First-principles data

- Y2CuAgSe4 (Pm), -2.4% biaxial strain in the (001) plane: r²SCAN (remark: doubtful) electron effective mass m* 0.73 m₀
- CuVF6 (R-3): HSE06 average volume per atom 13.3 Å^3/atom
- LiMgFeO3 (Imm2), +0.75% axial strain in the [001] direction: LMBJ net magnetic moment μ 0.00 μB per atom
- Ba2PbBr3I3 (P3): r²SCAN electron effective mass m* 1.10 m₀
- HfWSe4 (P-3m1): rVV10 softest optical mode frequency at q = 0 (negative if unstable) 16.78 cm-1
- CuSnZn2O4 (P2/m): MS-B86bl (remark: doubtful: it includes the strain energy of another functional's geometry) E_f -0.94 eV/atom
- NdMnOTe2 (C2/m): PBEsol average volume per atom 20.9 Å^3/atom
- Zr2Pt2Se7Te (P3m1): r2SCAN+D3(BJ) calculated energy band gap 0.00 eV